First-principles data

Crystal & Space group & Theory & Real part of the dielectric function at 633 nm & ε″(633 nm) \\
\hline
chalcopyrite cadmium tin arsenide & - & r2SCAN+rVV10 & 13 & 14 \\
As1 La1 S1 & I4/mmm & DFT-r2SCAN & -0.23 & 2.7 \\